DFT results

formula	space group	case	method	result
Ba3ZnTa2O9	P-3m1	at 600 K	r2SCAN meta-GGA	frequency below which heat is carried (50%) 77 cm-1; frequency below which heat is carried (90%) 354 cm-1
InHf3F15	R-3c	at 600 K	r2SCAN meta-GGA	median free path (heat carriers) 3.0 nm; median speed (heat carriers) 2.3 km/s; median lifetime (heat carriers) 1.3 ps
ordered ZnGeAs<sub>0.5</sub>P<sub>1.5</sub>	C2, No. 5	600 K	r2SCAN meta-GGA	lattice thermal conductivity 13 W/(m K); isotopically pure lattice thermal conductivity 13 W/(m K); lattice thermal conductivity in 100 nm grains 5.5 W/(m K); lattice thermal diffusivity 6.4 mm²/s; isochoric heat capacity 1.96 MJ/(m³ K); heat capacity weighted anharmonic linewidth percent of frequency 1.7
ordered Mg<sub>0.5</sub>Zn<sub>0.5</sub>Te	Cm, No. 8	300 K	r2SCAN+rVV10	frequency below which heat is carried in 100 nm grains (50%) 48 cm-1; frequency below which heat is carried in 100 nm grains (90%) 87 cm-1